A neutral Al vacancy (VAl) (site 3 of 6) in rhombohedral GaAl6P6As [No. 160] (42-atom supercell) was studied in r²SCAN, where its net spin magnetic moment per cell equals 3 μ_B and its largest local spin magnetic moment μ_spin equals 0.409 μ_B. Within GGA-PBEsol, triclinic Rb5SrK2Zn4Ge4 [No. 1] (near configuration) (remark: doubtful) is found to have a net spin magnetic moment per cell of 0.135 μ_B and a largest local spin magnetic moment μ_spin of 0.004 μ_B.